First-principles data

Ca2(O2)F2 [C2/m]
functional: r²SCAN
formation enthalpy: -3.20 eV per atom

Be<sub>2</sub>GeSiP<sub>4</sub> [#82]
functional: HSE06
mean atomic volume: 17.0 Å^3/atom

YTa<sub>3</sub>N<sub>6</sub> [#11], tellurium dopant on an yttrium site (Te<sub>Y</sub>)
functional: the study of a defect (r²SCAN, against HSE06's band edges)
mid-gap defect formation energy in the most favourable chemical-potential limit: 2.22 eV

SiAs<sub>4</sub>Te<sub>7</sub> [#164]
functional: HSE06
calculated E<sub>gap</sub>: 0.36 eV